DFT results

| compound | symmetry | method | C_abs/V of a small sphere in water (400–700 nm) [μm²/μm³] | C_abs/V of a small sphere in water (700–1350 nm) [μm²/μm³] |
|---|---|---|---|---|
| CaNi2Si3 | C2/m | r²SCAN | 17 | 6.1 |